First-principles data

## Ti4PtNiAl6 (Imm2)
MACE-MPA-0 (machine-learned potential) results
remark: without LO-TO splitting
highest phonon wavenumber at q = 0 (without LO–TO splitting): 343 cm⁻¹

## Ca2PdGa3 (Fmmm)
r²SCAN results
E_f: -0.64 eV/atom

## LaCoPb2 (Cmcm)
r²SCAN results
volume: 25.3 Å3/atom

## MoSe2 (R-3m), constrained to the SnSe2 lattice
r²SCAN+rVV10 results
remark: doubtful: the cell isn't fully relaxed
magnetization M: 0.67 μB/atom

## In6P3NSb2 (P3m1)
PET-MAD-S 1.6 (machine-learned potential) results
Hill-averaged shear modulus GH: 23.44 GPa
Hill-averaged Young's modulus: 62.11 GPa
elastic tensor component C11: 88.09 GPa
elastic tensor component C12: 43.65 GPa
elastic tensor component C13: 38.18 GPa
elastic tensor component C33: 118.3 GPa

## Zr4Ir2Co (R-3m), under 16 GPa pressure
PBEsol+DMFT results
maximum PM-phase persistent d-shell moment: 0.584 Bohr magnetons
largest instantaneous d-shell moment m_inst: 1.526 Bohr magnetons
effective mass enhancement: 1.401

## LaSc3Co4Ge2Si2 (I4mm)
GGA-PBEsol results
DOS near EF (about ±0.4 eV): 0.871 states/eV per atom

## KCdInCl6 (P312)
HSE results
effective mass of electrons: 0.57 m₀

## Sb2RuFeO6 (Cm), -3% uniaxial strain along [100]
GGA-PBEsol results
magnetization M: 0.45 μB/atom

## ScTiTa2O8 (P2), constrained to the LuScTa2O8 lattice
PBEsol+DMFT results
maximum PM-phase persistent d-shell moment: 0.954 Bohr magnetons
largest instantaneous d-shell moment m_inst: 1.309 Bohr magnetons

## Li7Cu (Cmmm), constrained to the Ag7Cu lattice
GGA-PBEsol results
mean nearest-neighbour distance: 2.663 Å
⟨dNN⟩ (Li site, 12-fold coordination): 2.857 Å

## Li2YbLuF8 (I-4)
GGA-PBEsol results
remark: 4f levels left out
theoretical energy band gap: 7.29 eV

## AcCd2BiO6 (R3), -3.6% biaxial strain parallel to (0001)
GGA-PBEsol results
volume: 14.8 Å3/atom

## Ge2STe (R3m), -1.5% biaxial strain parallel to (0001)
GGA-PBEsol results
theoretical energy band gap: 0.29 eV

## Ta3Mn2Pd (P4/mmm)
HSE results
remark: doubtful: the average over energy may be far from the value at the Fermi level itself, and can even change the other way
DOS near EF (about ±0.2 eV): 0.360 states/eV per atom

## NaCuCoTeSe (P3m1)
GGA-PBEsol results
ρ_calc: 5.759 g/cm3
mean nearest-neighbour distance: 2.561 Å
a-axis length: 3.926 Å
unit cell dimension c: 22.81 Å
average distance from the Co site to its first coordination shell: 2.547 Å